Computed values

[SevenNet-0 (machine-learned potential)] rutile-type SiO₂: bulk modulus B0 = 310 GPa [measured: bulk modulus = 316 GPa (stishovite, adiabatic)]
[HSE06@PBE] SnGe5Se2Te4 (space group Cm), +2% uniaxial strain along [001]: computed minimum direct energy gap = 0.929 eV
[HSE06@PBE] 8H-ZnS (space group P6₃mc), under 2 GPa: computed minimum direct energy gap = 3.551 eV [measured: ZnS (8H, P63mc) at ambient pressure: band gap = 3.83 eV]
[PBE] ordered GaP₀.₅As₀.₅ (space group R3m): a-axis length = 3.977 Å, unit cell dimension c = 38.97 Å, theoretical density = 4.579 g/cc, mean nearest-neighbor separation = 2.416 Å
[PBEsol] Fe₉CoPtPd (space group Pm): cell volume per atom = 12 Å³ per atom
[PBEsol] TiWO₅ (space group I4mm) (remark: doubtful): electron band mass = 0.36 m0
[PBEsol] PbSi₄C₅ (space group I4̄m2): bulk modulus B0 = 193 GPa
[PBE0] Sc₂GaAlO₆ (space group Cm): computed minimum direct energy gap = 6.058 eV
[PET-MAD-S 1.6 (machine-learned potential)] Hf₃CN₂ (space group C2/m), (001) in-plane biaxial strain of -3%: E(ε) − E(0) = 39.12 meV/atom, half-trace of the in-plane stress tensor (compression negative) = -18.75 GPa
[PBE] ordered Hf₀.₅Zr₀.₅O₂ (space group Pmmn), (001) in-plane biaxial strain of +1.6% (remark: doubtful): harmonic mean of the directional hole effective masses = 1.432 m0
[SevenNet-l3i5 (machine-learned potential)] YScGaN₃ (space group P3m1): cell volume per atom = 12 Å³ per atom
[PBE] YLuSi2O7 (space group C2), on the lattice of LuInSi2O7: computed minimum direct energy gap = 4.935 eV
[PET-MAD-S 1.6 (machine-learned potential)] Ba2LaTaO6 (space group C2/m), -2% biaxial strain in the (001) plane: E(ε) − E(0) = 6.839 meV/atom, half-trace of the in-plane stress tensor (compression negative) = -3.437 GPa
[PBE] C, 2D form: WF = 4.3 eV
[HSE06@PBE] Cd₂Sn₃O₈ (space group C2/m), cell parameters taken from Zn₂Sn₃O₈: computed band gap = 3.1 eV
[WC] MgCdZnO₃ (space group Imm2), -3% uniaxial strain parallel to [100]: computed minimum direct energy gap = 0.612 eV